Formula & Symmetry & Case & Theory & Displacement of surface tellurium atoms away from the middle of the slab [angstrom] \\
\hline
rhombohedral TlYTe2 & #166 & (10-14)-oriented surface, Te termination above TlY & r²SCAN+rVV10 & 0.03 \\